Simulation summary

Formula; Space group; Method; Calculated least direct gap [eV]
Ge₂K₆O₇; P2₁/c, No. 14; r2SCAN meta-GGA; 3.86